Simulation summary

crystal & space group & system & method & remark & result \\
\hline
amorphous In-Zn mixed oxide with a molar In-to-Zn ratio of 1:3 & - & Zn atom (bonded to 4 O at 1.97 to 2.08 Å), defect-free, quenched sample 2 & r²SCAN with semicore states & such values missed their lab check; a learned potential made the glass & ⁶⁷Zn quadrupolar coupling constant C_Q 15.0 MHz \\
Cu(111) (clean surface) & - & HfCl4 adsorbed on a full inhibitor layer of 1-octanethiol (bound by OctSH → C8H17S* + ½ H2; 6.1 per nm²), less one molecule per cell,, 1.48 nm² cell & optB88-vdW//r²SCAN+rVV10 & not checked against measurements & molecular adsorption energy (negative if bound) -0.77 eV \\
vacant O site at the 180° domain wall lying in the (100) plane of the polar o-phase (Pca2₁) of HfO$_{2}$ & - & with the tetragonal pattern kept and the polar layers in register, charge +2, defect at (0.25, 0.25, 0.25) of the non-polar parent's cell, 4-fold O site, one defect per 51 Å² of wall, wall moving with oxygen staying in its cation tetrahedron & r²SCAN on r²SCAN+rVV10 geometries & not checked against measurements; the fixed cell favours places midway through a step; depends on the cell's width; uncorrected for its images' field, which can attract the wall & migration barrier for the domain-wall step through the defect, easier direction 0.049 eV; barrier to the wall stepping through the defect in the less favourable direction 0.282 eV; largest overall uphill energy for the domain wall to get past the defect, easier of the two directions 0.608 eV; overall activation energy for the domain wall to cross the defect, harder direction 0.627 eV \\
CoBe12 & I4/mmm & r2SCAN structure & DFT-r2SCAN & - & resistivity–mean free path product for transport along a, constant-λ approximation 20.5 ×10⁻¹⁶ Ω m²; product of bulk resistivity and electron mean free path for current along c, with constant mean free path 18.5 ×10⁻¹⁶ Ω m²; resistivity scaling figure of merit ρλ (constant-λ approximation, from orientation-averaged σ) 19.8 ×10⁻¹⁶ Ω m² \\
the gas-phase dissociative ionization e⁻ + AlCl2(NCO) → AlCl(NCO) + Cl⁺ + 2 e⁻ & - & - & B2GP-PLYP-D3(BJ)//ωB97X-D3(BJ) & not checked against measurements & thermochemical threshold E$_{th}$(0 K) 17.85 eV \\
α-cristobalite SiO$_{2}$(101) surface with a coverage of 4.9 F/nm² & - & etch step (*O)SiF3 + CF2(g) → SiF3-CF2-*O (CF2 inserting into the Si-O back bond; once the site has reacted with 2 HF), 1.63 nm² cell & HSE06-D3(BJ)//r²SCAN+rVV10 & r2SCAN+rVV10 missed its lab check on barriers & E$_{a}$ (from the adsorbed state) 0.96 eV; ΔE$_{TS}$ vs. isolated reactants 0.52 eV; E$_{a}$ (reverse) 1.48 eV \\
Gd-substituted m-phase Hf$_{0.5}$Zr$_{0.5}$O$_{2}$ (P21/c) with a Gd cation fraction of 12.5% and a compensating O-vacancy fraction of 3.12% & - & clamped to the polar phase's (001) plane at -2% biaxial strain, in its own lowest orientation, one quasi-random Hf14Zr14Gd4O62 cell & DFT-PBEsol & not checked against measurements; 4f levels left out & calculated electronic band gap (counting any defect levels) 3.67 eV \\
isolated neutral Na–Mg atom pair & - & lowest electronic state found, relative to the separate atoms & scalar-relativistic ωB97M-V & not checked against measurements & E$_{int}$ at R = 0.1 Å 9934.0 eV; E$_{int}$ at R = 0.125 Å 6979.7 eV; E$_{int}$ at R = 0.15 Å 5165.3 eV; E$_{int}$ at R = 0.2 Å 3108.4 eV; E$_{int}$ at R = 0.25 Å 1988.4 eV; E$_{int}$ at R = 0.3 Å 1319.6 eV \\
a-InGaZnO$_{4}$ (cooling rate 3 K/ps) & - & In atom (bonded to 6 O; 3.92 Å from the defect) (the higher in coupling of 2 such) at an O vacancy holding one H (charge +1; as H on metal; the missing O was bonded to 2 In and 1 Ga; nearest metals Ga at 1.8 Å, In at 2.0 Å, In at 2.4 Å, Zn at 3.2 Å and Zn at 3.3 Å) & LAK on r²SCAN geometries & such values missed their lab check, which had only other elements; a learned potential made the glass & ¹¹⁵In NQCC (C_Q) 229 MHz \\
hexagonal TaSi$_{2}$ & P6$_{2}$22 & 0.2 at.% excess Si & PBEsol + dilute-defect thermodynamics & the same calculation in r2SCAN missed its lab check on diffusion in compounds; a lower path may exist & Q$_{eff}$ (Ta vacancy, ∥ c, 300 °C), formation plus migration 5.28 eV; Arrhenius activation energy of D$_{c}$ for the Si antisite-vacancy pair at 300 °C, including defect formation and migration 4.52 eV; total effective activation energy along c for diffusion by vacancy pairs (divacancies) at 300 °C, formation plus migration 5.93 eV; effective activation energy of Ta interstitial diffusion along the c axis at 300 °C (formation + migration) 9.65 eV \\
CFI$_{3}$ → CI$_{3}$ + F (gas phase) & - & - & PBE0-D3(BJ)//ωB97X-D3(BJ) & not checked against measurements & 0 K bond dissociation energy 4.08 eV \\
H$_{2}$O on freestanding 1L-WSe$_{2}$ & - & coverage 0.66 per nm², intact & r²SCAN+rVV10 & - & net Bader charge of the adsorbate -0.01 e; ΔE$_{vac}$ on adsorption 0.21 eV \\
cubic Al$_{3}$Sc & Pm$\bar{3}$m & isolated 0.61 nm thick (100) slab, 3 atomic layers, both faces Al-terminated, with 6 H atoms/nm² adsorbed in an ordered layer on the top face & DFT-r2SCAN & not checked against measurements & hydrogen adsorption energy ΔE$_{ads}$ per adatom (referenced to ½ H$_{2}$, negative if favorable, without zero-point correction) -0.16 eV \\
beta-Ga$_{2}$O$_{3}$ & - & Li incorporated on the Ga sublattice, tetrahedral Ga site, charge -2, no free-carrier scattering, 1e20 defects/cm³ & r²SCAN + T-matrix and Boltzmann transport & this method missed its lab check on dopants that give free carriers; the change in the bonds probably reaches beyond the atoms calculated & average defect scattering rate of 1.5 THz phonons from mass contrast alone 0.29 ns⁻¹; average defect scattering rate of 2 THz phonons from mass contrast alone 1.0 ns⁻¹; average defect scattering rate of 3 THz phonons from mass contrast alone 4.3 ns⁻¹; average defect scattering rate of 4 THz phonons from mass contrast alone 17 ns⁻¹; average defect scattering rate of 6 THz phonons from mass contrast alone 46 ns⁻¹ \\
boron-doped zinc blende Al$_{0.67}$Sc$_{0.33}$N, 8.33 at.% on the cation sublattice & - & stress-free, one quasi-random Al28Sc16B4N48 cell & DFT-r2SCAN & not checked against measurements & a-axis lattice parameter 4.498 Å \\
amorphous Y2Si2O7 & - & reaction Si-O + H2O → Si-OH + H-O of one molecule with one Si-O bond, at one 1.64 Å bond picked as typical, with the attacked Si bonded to 4 O, and the leaving O to 1 Si and 2 Y at angles of 97° and 124° to the bond & r²SCAN+rVV10 & this method missed its lab check on reaction energies; a learned potential made the glass; other bonds change too; the search is unsure in glasses with a metal & change in Gibbs free energy on reaction at 1 bar per gaseous species and 25 °C 0.92 eV; change in Gibbs free energy on reaction at 1 bar per gaseous species and 400 °C 1.59 eV; change in Gibbs free energy on reaction at 1 bar per gaseous species and 900 °C 2.45 eV \\